## La2NH [R-3m, No. 166], (10-14) surface
r2SCAN meta-GGA results
electron work function: 2.6 eV